DFT results

Task: estimate the RPBE//r2SCAN+rVV10 result for an inhibitor layer of pyridine (bound by pyridine → C5H4N* + ½ H2) on bare Cu(111) (1.48 nm² cell) (remark: r2SCAN+rVV10 missed its lab check on layers' densities and losses).
Answer: reaction energy per added molecule (from 0 to 0.7 per nm²) 0.77 eV, reaction energy per added molecule (from 0.7 to 1.3 per nm²) 0.94 eV, reaction energy per added molecule (from 1.3 to 2 per nm²) 0.98 eV, reaction energy per added molecule (from 2 to 2.7 per nm²) 1.25 eV, reaction energy per added molecule (from 2.7 to 3.4 per nm²) 1.20 eV and reaction energy per added molecule (from 3.4 to 4 per nm²) 1.30 eV